## Sc8IrIn3 [P63mc]
r2SCAN results
Sc 3d orbital occupancy per atom: 1.8
centre of gravity of the occupied Sc 3d states with respect to the Fermi energy: -1.48 eV
Ir 5d orbital occupancy per atom: 8.0
centre of gravity of the occupied Ir 5d states with respect to the Fermi energy: -2.97 eV
In 5s orbital occupancy per atom: 1.3
centre of gravity of the occupied In 5s states with respect to the Fermi energy: -5.94 eV

## C20H14CdO10 [P-1]
r2SCAN+rVV10 results
O 2p orbital occupancy per atom: 4.7
occupied O 2p band centre relative to the VBM: -3.68 eV

## Cr2IrN [R3m]
r2SCAN results
Cr 3d orbital occupancy per atom: 4.8
centre of gravity of the occupied Cr 3d states with respect to the Fermi energy: -2.74 eV
Ir 5d orbital occupancy per atom: 7.9
centre of gravity of the occupied Ir 5d states with respect to the Fermi energy: -3.59 eV
N 2p orbital occupancy per atom: 4.2
centre of gravity of the occupied N 2p states with respect to the Fermi energy: -5.76 eV

## Cs2Sc2Sb2O7 [P-3m1]
r2SCAN results
Cs 5p orbital occupancy per atom: 5.9
occupied Cs 5p band centre relative to the VBM: -6.82 eV
Sc 3d orbital occupancy per atom: 1.3
occupied Sc 3d band centre relative to the VBM: -1.97 eV
Sb 5s orbital occupancy per atom: 1.4
occupied Sb 5s band centre relative to the VBM: -5.54 eV

## Sc8CO3N3 [R-3m]
r2SCAN results
N 2p orbital occupancy per atom: 4.2
centre of gravity of the occupied N 2p states with respect to the Fermi energy: -4.30 eV

## V3Ge5 [Pnna]
r2SCAN results
V 3d orbital occupancy per atom: 4.0
centre of gravity of the occupied V 3d states with respect to the Fermi energy: -1.42 eV
Ge 4s orbital occupancy per atom: 1.5
centre of gravity of the occupied Ge 4s states with respect to the Fermi energy: -8.09 eV
Ge 4p orbital occupancy per atom: 2.7
centre of gravity of the occupied Ge 4p states with respect to the Fermi energy: -3.06 eV

## Zr2Ru5GaB2 [P4/mbm]
r2SCAN results
Zr 4d orbital occupancy per atom: 2.8
centre of gravity of the occupied Zr 4d states with respect to the Fermi energy: -2.66 eV
Ru 4d orbital occupancy per atom: 7.3
centre of gravity of the occupied Ru 4d states with respect to the Fermi energy: -2.50 eV
Ga 4s orbital occupancy per atom: 1.1
centre of gravity of the occupied Ga 4s states with respect to the Fermi energy: -7.09 eV

## Y2Rh2Ag [P4/mbm]
r2SCAN results
Y 4d orbital occupancy per atom: 1.9
centre of gravity of the occupied Y 4d states with respect to the Fermi energy: -2.55 eV
Rh 4d orbital occupancy per atom: 8.5
centre of gravity of the occupied Rh 4d states with respect to the Fermi energy: -2.32 eV
Ag 4d orbital occupancy per atom: 9.8
centre of gravity of the occupied Ag 4d states with respect to the Fermi energy: -5.03 eV

## Ca4ZrTi3Si4O20 [P-1]
r2SCAN results
Zr 4d orbital occupancy per atom: 1.7
occupied Zr 4d band centre relative to the VBM: -3.12 eV
Ti 3d orbital occupancy per atom: 1.9
occupied Ti 3d band centre relative to the VBM: -2.97 eV
Si 3p orbital occupancy per atom: 0.9
occupied Si 3p band centre relative to the VBM: -3.97 eV

## CaCu6Ga6 [Immm]
r2SCAN results
Cu 3d orbital occupancy per atom: 9.7
centre of gravity of the occupied Cu 3d states with respect to the Fermi energy: -3.55 eV
Ga 4s orbital occupancy per atom: 1.2
centre of gravity of the occupied Ga 4s states with respect to the Fermi energy: -6.48 eV
Ga 4p orbital occupancy per atom: 2.5
centre of gravity of the occupied Ga 4p states with respect to the Fermi energy: -3.77 eV

## Ag3Sn [Imm2]
r2SCAN results
Ag 4d orbital occupancy per atom: 9.8
centre of gravity of the occupied Ag 4d states with respect to the Fermi energy: -5.05 eV
Sn 5s orbital occupancy per atom: 1.6
centre of gravity of the occupied Sn 5s states with respect to the Fermi energy: -7.48 eV
Sn 5p orbital occupancy per atom: 3.1
centre of gravity of the occupied Sn 5p states with respect to the Fermi energy: -3.61 eV

## Y2GeO5 [P21/c]
r2SCAN results
Y 4d orbital occupancy per atom: 1.1
occupied Y 4d band centre relative to the VBM: -2.31 eV
Ge 4s orbital occupancy per atom: 0.5
occupied Ge 4s band centre relative to the VBM: -6.45 eV
Ge 4p orbital occupancy per atom: 1.0
occupied Ge 4p band centre relative to the VBM: -3.64 eV

## CuNiCo4Se8 [F-43m]
r2SCAN results
Se 4p orbital occupancy per atom: 4.5
centre of gravity of the occupied Se 4p states with respect to the Fermi energy: -3.94 eV

## HfTaMn4 [P-3m1]
r2SCAN results
Hf 5d orbital occupancy per atom: 3.2
centre of gravity of the occupied Hf 5d states with respect to the Fermi energy: -2.06 eV
Ta 5d orbital occupancy per atom: 4.1
centre of gravity of the occupied Ta 5d states with respect to the Fermi energy: -2.09 eV
Mn 3d orbital occupancy per atom: 5.7
centre of gravity of the occupied Mn 3d states with respect to the Fermi energy: -2.77 eV

## Mn2NbSe6 [C2/m]
r2SCAN+rVV10 results
Mn 3d orbital occupancy per atom: 5.3
centre of gravity of the occupied Mn 3d states with respect to the Fermi energy: -3.75 eV
Nb 4d orbital occupancy per atom: 3.9
Se 4p orbital occupancy per atom: 4.5
centre of gravity of the occupied Se 4p states with respect to the Fermi energy: -3.33 eV

## ZnVO(PO4) [C2/c]
r2SCAN+U results
O 2p orbital occupancy per atom: 5.1
occupied O 2p band centre relative to the VBM: -4.91 eV

## YNi2In3 [P6/mmm]
r2SCAN results
In 5p orbital occupancy per atom: 2.4
centre of gravity of the occupied In 5p states with respect to the Fermi energy: -3.38 eV

## BaDyFe4O7 [P1]
r2SCAN+U results
O 2p orbital occupancy per atom: 5.2
occupied O 2p band centre relative to the VBM: -4.08 eV

## Cs2LiCl3 [C2/c]
r2SCAN+rVV10 results
Cs 5p orbital occupancy per atom: 6.0
occupied Cs 5p band centre relative to the VBM: -5.92 eV
Cl 3p orbital occupancy per atom: 5.8
occupied Cl 3p band centre relative to the VBM: -0.61 eV

## ZrFe4Ge6 [I-42m]
r2SCAN results
Zr 4d orbital occupancy per atom: 2.9
centre of gravity of the occupied Zr 4d states with respect to the Fermi energy: -2.75 eV
Fe 3d orbital occupancy per atom: 7.1
centre of gravity of the occupied Fe 3d states with respect to the Fermi energy: -2.03 eV
Ge 4s orbital occupancy per atom: 1.4
centre of gravity of the occupied Ge 4s states with respect to the Fermi energy: -8.95 eV

## Y11Mg9Ag4 [Cmmm]
r2SCAN results
Y 4d orbital occupancy per atom: 2.4
centre of gravity of the occupied Y 4d states with respect to the Fermi energy: -1.24 eV
Ag 4d orbital occupancy per atom: 9.7
centre of gravity of the occupied Ag 4d states with respect to the Fermi energy: -5.48 eV

## CaMnAl4SiO3(PO4)3(OH)5 [C2/m]
r2SCAN+U results
Mn 3d orbital occupancy per atom: 5.2
occupied Mn 3d band centre relative to the VBM: -2.01 eV
Al 3p orbital occupancy per atom: 0.7
occupied Al 3p band centre relative to the VBM: -5.78 eV
H 1s orbital occupancy per atom: 0.3
occupied H 1s band centre relative to the VBM: -7.13 eV

## La2Pt4GeSi3 [P-4m2]
r2SCAN results
La 5d orbital occupancy per atom: 2.2
centre of gravity of the occupied La 5d states with respect to the Fermi energy: -2.99 eV
La 4f orbital occupancy per atom: 0.2
centre of gravity of the occupied La 4f states with respect to the Fermi energy: -2.39 eV
Pt 5d orbital occupancy per atom: 8.9
centre of gravity of the occupied Pt 5d states with respect to the Fermi energy: -4.18 eV

## Cr4Al8Si3 [P-1]
r2SCAN results
Cr 3d orbital occupancy per atom: 5.5
centre of gravity of the occupied Cr 3d states with respect to the Fermi energy: -2.01 eV
Al 3p orbital occupancy per atom: 2.1
centre of gravity of the occupied Al 3p states with respect to the Fermi energy: -4.41 eV
Si 3p orbital occupancy per atom: 2.6
centre of gravity of the occupied Si 3p states with respect to the Fermi energy: -4.53 eV

## Tl2ZrI5Cl [I4mm]
r2SCAN+rVV10 results
Cl 3p orbital occupancy per atom: 5.4
occupied Cl 3p band centre relative to the VBM: -3.16 eV

## VW [P21/m]
r2SCAN results
V 3d orbital occupancy per atom: 3.9
centre of gravity of the occupied V 3d states with respect to the Fermi energy: -1.46 eV
W 5d orbital occupancy per atom: 5.1
centre of gravity of the occupied W 5d states with respect to the Fermi energy: -2.44 eV

## Y2Ni4GeSb3 [P-4m2]
r2SCAN results
Y 4d orbital occupancy per atom: 2.2
centre of gravity of the occupied Y 4d states with respect to the Fermi energy: -2.78 eV
Ni 3d orbital occupancy per atom: 9.0
centre of gravity of the occupied Ni 3d states with respect to the Fermi energy: -2.12 eV
Ge 4s orbital occupancy per atom: 1.5
centre of gravity of the occupied Ge 4s states with respect to the Fermi energy: -8.89 eV

## BaPd4As3 [P4/mmm]
r2SCAN results
Ba 5p orbital occupancy per atom: 6.0
centre of gravity of the occupied Ba 5p states with respect to the Fermi energy: -13.96 eV
Pd 4d orbital occupancy per atom: 9.2
centre of gravity of the occupied Pd 4d states with respect to the Fermi energy: -3.40 eV
As 4s orbital occupancy per atom: 1.7
centre of gravity of the occupied As 4s states with respect to the Fermi energy: -11.43 eV

## NbAsO4 [Pna21]
r2SCAN results
O 2p orbital occupancy per atom: 4.9
occupied O 2p band centre relative to the VBM: -2.80 eV

## SrPdAgSb2 [I-4m2]
r2SCAN+rVV10 results
Pd 4d orbital occupancy per atom: 9.5
centre of gravity of the occupied Pd 4d states with respect to the Fermi energy: -2.99 eV
Ag 4d orbital occupancy per atom: 9.8
centre of gravity of the occupied Ag 4d states with respect to the Fermi energy: -5.47 eV
Sb 5s orbital occupancy per atom: 1.7
centre of gravity of the occupied Sb 5s states with respect to the Fermi energy: -9.98 eV

## Zn4Ga5Al2 [C2/m]
r2SCAN results
Zn 3d orbital occupancy per atom: 9.9
centre of gravity of the occupied Zn 3d states with respect to the Fermi energy: -7.96 eV
Ga 4s orbital occupancy per atom: 1.3
centre of gravity of the occupied Ga 4s states with respect to the Fermi energy: -6.04 eV
Ga 4p orbital occupancy per atom: 2.2
centre of gravity of the occupied Ga 4p states with respect to the Fermi energy: -4.14 eV

## La2ScTiS6 [P21/c]
r2SCAN results
La 5d orbital occupancy per atom: 1.7
La 4f orbital occupancy per atom: 0.2
occupied La 4f band centre relative to the VBM: -2.57 eV
Sc 3d orbital occupancy per atom: 1.6
Ti 3d orbital occupancy per atom: 2.6
occupied Ti 3d band centre relative to the VBM: -2.73 eV